{"compound": "S at the Σ9 (221)[1-10] symmetric tilt grain boundary in fcc Cu", "system": "one solute atom per 0.77 nm²", "method": "r²SCAN", "remark": "this method missed its lab check", "minimum segregation energy over all sites, relative to a substitutional site in bulk Cu (negative if bound) [eV]": -0.75}